Simulation summary

HSE06//r²SCAN+rVV10 run on GaN(10-10) terminated by one OH per top Ga and one H per top N, after OH→Cl substitution of 4.1 per nm², reaction OH(surface) + 1/2 Cl2(g) → Cl(surface) + 1/2 O2(g) + 1/2 H2(g), 0.99 nm² surface cell (remark: not checked against measurements) finished: average reaction energy from zero to this coverage = 1.16 eV
RPBE//r²SCAN+rVV10 run on siloxane-bridged α-quartz SiO2(0001) with 7.0 HBr/nm² adsorbed on the bare surface, reaction HBr(g) → HBr(surface, split or whole), 1.44 nm² surface cell (remark: not checked against measurements; a rebuilt layer, which a real surface needn't reach) finished: average reaction energy from zero to this coverage = -0.22 eV, mean energy of reaction for raising the coverage from 4.9 per nm² to this value = 0.04 eV
r²SCAN+rVV10 run on initially bare Mo(211), after adsorbing 8.3 Br per nm², reaction Br(g) → Br(surface), 0.97 nm² cell (remark: this method missed its lab check; r2SCAN+rVV10's magnetism here may be an artefact) finished: average reaction energy from zero to this coverage = -4.09 eV
rev-vdW-DF2//r²SCAN+rVV10 run on initially clean Ag(100) after adsorption of 3.0 F atoms per nm², reaction F(g) → F(surface), 1.33 nm² surface cell (remark: r2SCAN+rVV10 missed its lab check) finished: average reaction energy from zero to this coverage = -3.83 eV
r²SCAN+rVV10 run on InP(110) surface carrying 2.0 adsorbed oxygen atoms per nm², with no adsorbates beforehand, reaction O(g) → O(surface), 1.47 nm² surface cell (remark: this method missed its lab check on metals; a rebuilt layer, which a real surface needn't reach) finished: average reaction energy from zero to this coverage = -5.70 eV
RPBE//r²SCAN+rVV10 run on initially clean Ir(100) after adsorption of 6.8 Cl atoms per nm², reaction Cl(g) → Cl(surface), 1.18 nm² surface cell (remark: r2SCAN+rVV10 missed its lab check) finished: average reaction energy from zero to this coverage = -2.83 eV
rev-vdW-DF2//r²SCAN+rVV10 run on initially bare rutile SnO2(110), after replacing 0.8 O per nm² by S, reaction O(surface) + 1/2 S2(g) → S(surface) + 1/2 O2(g), 1.29 nm² surface cell (remark: not checked against measurements; sensitive to the slab's thickness) finished: average reaction energy from zero to this coverage = 0.97 eV
rev-vdW-DF2//r²SCAN+rVV10 run on (010)-oriented NiSi (Pnma axes, b shortest) with 7.1 oxygen atoms per square nanometer adsorbed on its previously bare surface, reaction O(g) → O(surface), 1.13 nm² surface cell (remark: not checked against measurements; a rebuilt layer, which a real surface needn't reach; the starting surface has a lower form) finished: average reaction energy from zero to this coverage = -6.84 eV